{"formula": "gaseous WCl5(NMe3)⁺", "case": "singlet, cation of: pentachloro(trimethylamine)tungsten", "xc": "ωB97X-D3(BJ)", "smallest tungsten–chlorine internuclear separation (central atom to ligand) [Å]": 2.202, "longest centre–ligand distance r_max(W–Cl) [Å]": 2.249, "r(W-N) [Å]": 2.396, "minimum Cl-W-Cl angle [degrees]": 88, "maximum bond angle θ(Cl-W-Cl) [degrees]": 171, "narrowest Cl–W–N angle [degrees]": 82}